r2SCAN+U predicts that Ca2NpF8 (I4/mmm) has a magnetic moment at the Np site of 2.64 μ_B.
r²SCAN predicts that LiMgCdF6 (P4_2nm) has a magnetic moment at the Cd site of 0.18 μ_B.
r2SCAN+rVV10 predicts that NaCeSe4 (P4/nbm) has a magnetic moment at the Ce site of 0.95 μ_B.
r²SCAN predicts that Na3CrPu3S8 (R-3m) has a magnetic moment at the Cr site of 2.88 μ_B and a magnetic moment at the Pu site of 4.52 μ_B.
r2SCAN+rVV10 gives C18H16CuNa2O16 (P-1) a magnetic moment at the Cu site of 0.66 μ_B.
r2SCAN+rVV10 predicts that K6VP4 (P63mc) has a magnetic moment at the V site of -0.23 μ_B.
r²SCAN predicts that CrCu7 (Fm-3m) has a magnetic moment at the Cr site of 3.39 μ_B.
r²SCAN predicts that MnIr6Ga5 (Cmmm) has a magnetic moment at the Mn site of 3.91 μ_B.
r²SCAN gives Rb2CaZn3F12 (R-3m) a magnetic moment at the Zn site of 0.23 μ_B.
r²SCAN gives NiPd4Au3 (I4/mmm) a magnetic moment at the Ni site of 1.22 μ_B and a magnetic moment at the Pd site of 0.12 μ_B.
r²SCAN gives FeGa4Al (I4/mcm) a magnetic moment at the Fe site of 1.74 μ_B.
r2SCAN+U+rVV10 gives Ag5NiCl12 (C2/m) a magnetic moment at the Ni site of 1.67 μ_B.
r²SCAN gives Cs3RuF7 (P4/mbm) a magnetic moment at the Ru site of 1.18 μ_B.
r2SCAN+U+rVV10 gives Cs2YMn3Cl12 (R-3m) a magnetic moment at the Mn site of 4.26 μ_B.
r²SCAN gives BaMg4Ag2Au (R-3m) a magnetic moment at the Ba site of 0.08 μ_B.
r²SCAN predicts that Ba5Au2 (C2/c) has a magnetic moment at the Au site of 0.03 μ_B.
r²SCAN predicts that K3MnCr2S6 (C2/m) has a magnetic moment at the Mn site of 3.80 μ_B and a magnetic moment at the Cr site of 2.82 μ_B.
r2SCAN+U gives Li4CoFe3(PO4)4 (Pm) a magnetic moment at the Co site of -2.63 μ_B.
r2SCAN+U+rVV10 gives Cs2MoBrCl6 (P-1) a magnetic moment at the Mo site of 1.36 μ_B and a magnetic moment at the Br site of -0.52 μ_B.
r2SCAN+rVV10 predicts that K3LiPu2S6 (C2/m) has a magnetic moment at the Pu site of 4.03 μ_B.
r2SCAN+rVV10 gives C9H11MnN9O2 (C2/c) a magnetic moment at the Mn site of 4.24 μ_B.
r2SCAN+U+rVV10 gives RbSrMnCl5 (C2/c) a magnetic moment at the Mn site of 4.35 μ_B.
r²SCAN predicts that CrMnFeGa (F-43m) has a magnetic moment at the Cr site of -2.96 μ_B, a magnetic moment at the Mn site of 3.41 μ_B and a magnetic moment at the Fe site of -0.19 μ_B.
r²SCAN gives TiAg4Zn5 (P4/mmm) a magnetic moment at the Ti site of 0.78 μ_B.
r2SCAN+U gives Ca8Zn3CoSi8O28 (P-4) a magnetic moment at the Co site of 2.50 μ_B.
r²SCAN predicts that Mn5Co6Ru (Cmmm) has a magnetic moment at the Ru site of 1.03 μ_B.
r²SCAN gives NbCo2Ir (P4/mmm) a magnetic moment at the Nb site of -0.30 μ_B, a magnetic moment at the Co site of 1.08 μ_B and a magnetic moment at the Ir site of 0.08 μ_B.
r²SCAN gives CsK4Hg3F12 (Im-3) a magnetic moment at the Hg site of 0.11 μ_B and a magnetic moment at the F site of 0.06 μ_B.
r2SCAN+U gives Na2AgNiO4 (P2/m) a magnetic moment at the Ni site of 1.09 μ_B.
r²SCAN gives Fe5Ni5Cu2 (C2/m) a magnetic moment at the Cu site of 0.07 μ_B.
r²SCAN predicts that VRu2Ir (Ama2) has a magnetic moment at the V site of 0.57 μ_B and a magnetic moment at the Ir site of -0.07 μ_B.
r2SCAN+rVV10 gives C22H42N4NiO6 (P-1) a magnetic moment at the Ni site of 1.60 μ_B.